[r2SCAN+rVV10] BCl3 adsorbed on the clean Ru(10-10) surface, undissociated, 1.09 molecules/nm² (remark: this method missed its lab check; at best metastable, as a reacted form is lower in r2SCAN+rVV10): adsorbate binding energy Eb (more negative = stronger binding) = -2.60 eV
[HISS] near-interface Ga dangling bond with three N back-bonds at SiO2/GaN(1-100), 0.7 Å into the GaN from interface 2, total charge 0, reaction: Ga• + HF → Ga-F + H (remark: one path at one site in one model; an end point may not be fully relaxed; more than one step, with one saddle converged; not checked against measurements): apparent reaction barrier measured from the isolated neutral dangling bond and gaseous HF = 1.75 eV
[harmonic transition-state theory on RPBE//rev-vdW-DF2] dissociation of adsorbed Ti(CH3)Cl3 into adsorbed TiCl3 and CH3 on the Si-terminated (111) surface of C54 TiSi2 carrying 5.9 I atoms per nm², lateral cell area: 1.36 nm² (remark: the layer has a lower arrangement that the search missed; any barrier to entering the layer is left out; only an estimate, as no saddle converged; may be too fast, as any rise to the separated fragments isn't counted): log10 of the reactive sticking probability at 300 °C, assuming no blocking by the layer = -16.9
[HSE06 on r2SCAN geometries] In-Ga-Zn oxide (amorphous, 1:1:4 metal atomic ratio), In atom (bonded to 5 O; 3.66 Å from the defect) at an O vacancy with one H 2.9 Å away (charge -1; as H on metal; the missing O was bonded to 4 Zn; the metals nearest to the vacant site are Zn at 1.1 Å, Zn at 1.6 Å, Zn at 2.2 Å, Zn at 3.2 Å and Zn at 3.3 Å) (remark: such values missed their lab check, which had only other elements; a learned potential made the glass; metals trap two of the electrons, and in HSE06 such forms are almost never as stable as charge +1; includes a lasting rearrangement of the glass): ¹¹⁵In quadrupole coupling C_Q (eQV_zz/h) = -255 MHz
[DFT-r2SCAN] In-Ga-Zn oxide (amorphous, 1:1:2 metal atomic ratio), Zn atom (with a share of the trapped electrons; neighbours O at 2.07, 2.12 and 2.15 Å; nearest metal Ga at 2.34 Å; 3.4 Å from the defect) at interstitial H (charge -1; as a hydroxyl; nearest metals Ga at 2.3 Å, Zn at 2.5 Å, Ga at 2.5 Å, Ga at 2.8 Å and Zn at 3.0 Å) (remark: a learned potential made the glass; metals trap two of the electrons, and in HSE06 such forms are almost never as stable as charge +1; includes a lasting rearrangement of the glass): gain ΔNs in sphere-integrated s-state occupation, referenced to the same atom in the defect-free system = 0.11
[RPBE] Ag3Sn [Pmmn], D0a, b < c < a, (010)[100] shear, other stress components relaxed: true (Cauchy) shear stress when sheared by 1.4% = 0.35 GPa, true (Cauchy) shear stress when sheared by 3.5% = 0.87 GPa, true (Cauchy) shear stress when sheared by 7% = 1.56 GPa, true (Cauchy) shear stress when sheared by 8.8% = 1.79 GPa, true (Cauchy) shear stress when sheared by 9.6% = 1.88 GPa, true (Cauchy) shear stress when sheared by 10.5% = 1.91 GPa
[r2SCAN ΔSCF] gallium phosphide, Zn-for-Ga substitution next to the P vacancy, charge 0, atom: Ga with 3 P at 2.39 to 2.47 Å and 1 Ga at 3.07 Å, 2.0 Å from the defect (remark: such values missed their lab check, which had only other elements; one k-point can split like atoms by about 0.3 eV): change in gallium 2p binding energy from its perfect-crystal value = -0.18 eV, initial-state term of ΔEB(Ga 2p) (defective minus perfect crystal) = -0.01 eV, final-state relaxation contribution to the Ga 2p BE shift from the perfect-lattice value = -0.17 eV
[r2SCAN+rVV10] rhodium (100) surface, bare before adsorption, with 3.5 × 10¹⁴ Br atoms/cm² adsorbed, reaction HBr(g) → Br(surface) + 1/2 H2(g), A = 1.15 nm² per surface cell (remark: this method missed its lab check; its electronic state is in doubt): avg. reaction energy, zero to current coverage = -2.24 eV
[RPBE//rev-vdW-DF2] reaction 1/3 Pt(s) + CH3CH2I(g) → 1/3 PtI3(s) + 3/4 C(s) + 5/4 CH4(g) (remark: not checked against measurements): reaction energy (electronic) = -0.62 eV, thermodynamic driving force as ΔG of reaction at 200 °C, each gas at 1 bar = -0.64 eV, thermodynamic driving force as ΔG of reaction at 300 °C, each gas at 1 bar = -0.63 eV, thermodynamic driving force as ΔG of reaction at 400 °C, each gas at 1 bar = -0.63 eV
[HSE06 ΔSCF] Si4O5N2/Si(001) interface, Si atom (bonded to 1 H at 1.50 Å and 3 Si at 2.32 to 2.36 Å; 4.6 Å from the defect's centre; 0.9 Å into the Si from the interface) at interstitial H (charge +1; 1.3 Å into the Si from the interface) in a stack (remark: atoms' shifts narrowly missed their lab check; one small model of the interface; the frozen core made Si's shifts 12% too large in test molecules): ΔBE (Si 2p, same atom, with defect minus without) = 0.31 eV
[HSE06 on r2SCAN geometries] am-In2O3, O atom (bonded to 3 In; 3.58 Å from the defect) at an O vacancy with one H 2.8 Å away (charge -1; as H on metal; the missing O was bonded to 4 In; the metals nearest to the vacant site are In at 1.8 Å, In at 2.1 Å, In at 2.1 Å, In at 2.6 Å and In at 3.7 Å) (remark: such values missed their lab check; a learned potential made the glass; it may ionize in a larger cell; metals trap two of the electrons, and in HSE06 such forms are almost never as stable as charge +1): ¹⁷O quadrupole coupling C_Q (eQV_zz/h) = 6.03 MHz
[r2SCAN+rVV10] isolated Nb adatom on the bare GaN(10-10) surface (remark: this method missed its lab check on metal adatoms; the adatom is metastable, as it's lower once it enters or rearranges the surface): adsorption energy relative to the free atom (negative = bound) = -4.758 eV